First-principles data

1. AcBi3S6 (P2_1/m, #11), S_i center: r2SCAN+rVV10 with HSE06 band edges (remark: further charges may be stable) PL FWHM (300 K, electron capture, initial charge +3) 0.30 eV
2. BiMg2O2(PO4) (Pnma), Bi on Mg's site, site 4c at 0.41 0.25 0.8: DD-RSH-CAM (remark: further charges may be stable) E(-/+) - E_VBM 5.16 eV, E_CBM - E(-/+) 1.40 eV, E(3-/-) - E_VBM 6.25 eV, E_CBM - E(3-/-) 0.31 eV
3. CdZnSe2 (P-4m2, #115), Se_i center: r2SCAN+rVV10 with HSE06 band edges PL FWHM (300 K, electron capture, initial charge +1) 0.27 eV
4. BaSn(PO4)2 (C2/m, #12), H_i center: r2SCAN with HSE06 band edges ZPL for capture of a valence-band hole (initial charge state -1) 4.20 eV, relaxation energy for hole capture in charge state -1 1.60 eV, average phonon energy for hole capture in charge state -1 65 meV, lower-bound estimate of the Huang–Rhys parameter S for hole trapping in charge state -1 24.6, classical hole capture barrier (q = -1) 1.06 eV, peak emission energy Eem for hole capture at charge -1 (if radiative) 2.60 eV
5. Na3SiSe4 (P21/c), Br on Se's site, site 4e at 0.14 0.68 0.58, in the growth that favours it most: r2SCAN+rVV10 with HSE06 band edges (remark: further charges may be stable) E_form at the VBM (q = +1) 0.11 eV
6. Ba3Si2As4 (C2/c, #15), (11-1) surface plane, outermost layer Ba, subsurface As: r2SCAN+rVV10 vertical relaxation of surface barium (negative towards the centre of the slab) 0.25 angstrom
7. Sb6O7(SO4)2 (Ccc2, #37), (110) surface plane, outermost layer half a plane of O, subsurface S (out of OS), O, O (out of OS), O, Sb, half a plane of O and Sb, from the bulk band edges: r²SCAN valence band maximum below the vacuum level 8.40 eV
8. delafossite CuInO2, self-trapped hole polaron: r²SCAN (remark: no self-trapped carrier was found) stabilisation energy of the self-trapped state 0.00 eV
9. CuGaTeSe (Cc, #9), Mg_Ga center: r2SCAN+rVV10 with HSE06 band edges E(-/0) - E_VBM 0.04 eV, E_CBM - E(-/0) 1.32 eV
10. Zr0.75Sn0.25O2 (P2_1/c, #14), substitutionally disordered alloy: HSE calculated band gap in the presence of spin-orbit coupling 5.00 eV
11. CeAu4Zn2 (I4/mmm, #139), (211) surface plane, outermost layer Au, subsurface Zn: r²SCAN isotropic part of the surface stress tensor (positive for tension) 0.1 N/m
12. CsCuS4 (P2_12_12_1, #19), (010) surface plane, outermost layer S, subsurface S (out of CsS), Cs (out of CsS) and CuS: r2SCAN+rVV10 energy of occupied surface states above the valence band maximum 0.63 eV, bulk CBM minus lowest unoccupied surface-state energy 0.17 eV, isotropic part of the surface stress tensor (positive for tension) 0.0 N/m
13. wolframite-type ScTaO4, (011) surface plane, outermost layer O, subsurface Sc: r²SCAN vertical relaxation of surface oxygen (negative towards the centre of the slab) -0.06 angstrom
14. tetragonal BiOCl (P4/nmm, #129), vanadium replacing Bi, in the growth regime where the defect forms most readily: r2SCAN+rVV10 with HSE06 band edges defect formation enthalpy with the Fermi energy at midgap 1.34 eV
15. Cu2CdGeTe2Se2 (C2, #5), V_Te center, in the growth regime where the defect forms most readily: r2SCAN+rVV10 with HSE06 band edges (remark: further charges may be stable) E_form at the VBM (q = 0) 1.74 eV
16. zinc-blende MgSe, (211) surface plane, outermost layer half a plane of MgSe, subsurface MgSe: r2SCAN+rVV10 averaged surface energy E_surf 0.86 J m⁻², energy of occupied surface states above the valence band maximum 1.75 eV, isotropic part of the mean tensile surface stress -0.1 N/m